[r²SCAN on HSE06 geometries] monoclinic HfO2, C_O–C_O complex, charge -1, spin 1/2, on the O site with 4 Hf at a mean 2.20 Å and the O site with 3 Hf at a mean 2.08 Å, about C1 symmetry, nucleus: Hf with 6 O at 2.07 to 2.27 Å and 1 C at 2.35 Å, 3.7 Å from the atom with the most spin (remark: hardly checked against measurements for such a metal; the orbital term is left out, and may be large; the isotropic part lacks core polarization): A_iso(¹⁷⁷Hf) = 17.6 MHz, dipolar ¹⁷⁷Hf hyperfine coupling constant T (A∥ = a_iso + 2T) = 4.06 MHz